{"formula": "a-SiO2 (4.1 OH/nm²)", "case": "band of the O-H stretch of OH bonded to Si (2 modes per cell) at the reacting site after the step O-H* + O-HfBr3* → (O)2HfBr2* + HBr (earlier: HfBr4 binds at O-H and loses Br as HBr), A_cell = 1.5 nm²", "xc": "r2SCAN+rVV10", "remark": "one small patch, and a learned potential made the glass; the product may have lower forms", "bond length averaged over the stretching bonds [angstrom]": 0.961, "interatomic force constant along the bond axis, from the Cartesian Hessian [eV/Å²]": 50.3}